Compound  System  Theory  Remark  H–O separation at the saddle point for the bond that forms [Å]  O–Si separation at the saddle point for the bond that forms [Å]  d_TS(O–H) of the bond cleaved in the reaction [Å]  d_TS(O–Si) of the bond cleaved in the reaction [Å]  TS imaginary frequency (lower bound) [1/cm]
amorphous SiO2 with 4.1 OH per nm²  reaction iPrOH → OiPr* + H* (by O-H scission, opening one of the surface's Si-O bonds; iPrOH = isopropanol), 1.45 nm² cell  r²SCAN+rVV10  one patch of a glass that a learned potential made; the slab has a lower form  1.17  1.74  1.23  1.90  966